DFT results

At the DFT-r2SCAN level, Zr at a Hf site in the (011) twin boundary of the monoclinic HfO₂ polymorph (charge state 0, one solute atom per 1.13 nm²) (remark: not checked against measurements) shows an energy of the solute at its most stable segregation site minus that on a substitutional site in bulk HfO₂ of -0.09 eV.